Q: What does DFT (PBEsol) give for the Σ7 (321)[-111] symmetric tilt grain boundary in fcc Au (pulled along its normal at 0 K with the lateral lattice held, 44-site bicrystal 5.1 Å across at its narrowest with boundaries 12 Å apart, 450 eV cutoff, strain counted from the clean bicrystal's length, tension positive)?
A: The normal stress (at 0% strain) is 0.0 GPa, the normal stress (at 3% strain) is 5.0 GPa, the normal stress (at 6% strain) is 8.6 GPa, the normal stress (at 9% strain) is 11.0 GPa, the normal stress (at 12% strain) is 12.2 GPa and the normal stress (at 15% strain) is 12.6 GPa.

Task: estimate the r²SCAN on HSE06 geometries result for N$_{\mathrm{O}}$–Li$_{\mathrm{Zn}}$ in indium gallium zinc oxide (P2/m) (Ga and Zn ordered in rows, charge -1, spin 1/2, on the O site with 2 Ga and 2 Zn at a mean 2.03 Å, about Cs symmetry, nucleus: O with 2 Ga at 1.85 to 2.09 Å, 1 Zn at 1.95 Å and 1 Li at 1.99 Å, 2.78 Å from the atom with the most spin, mean of 2 alike).
Answer: quadrupole coupling eQVzz/h of ¹⁷O -3.06 MHz and net spin on the atom (in its Voronoi cell) 0.028 electrons

Q: What does DFT (r2SCAN) give for off-center H on the Si site in vanadium disilicide (P6$_2$22) (remark: another form has nearly the same energy)?
A: The relaxation volume (243-site supercell) is -1.3 Å³, the distance from the defect atom to the nearest V atom is 1.71 Å, the displacement of the H defect atom from the center of its site is 0.98 Å and the Bader charge of the H defect atom is -0.50 e.

Q: What does optB88-vdW//rev-vdW-DF2 give for the reaction Mo(CH2CHCH2)Cp(CO)2* → Mo(CH2CHCH2)(CO)2* + (Cp)* on Mo(110) precovered with 4.6 H per nm² (1.75 nm² cell) (remark: the same calculation in rev-vdW-DF2 missed its lab check on clean surfaces' barriers; a bond is so stretched that an adsorbate may be little more than its pieces; an adsorbed state may be short-lived; DFT didn't follow the whole path)?
A: The activation barrier from the adsorbed reactant is 1.86 eV.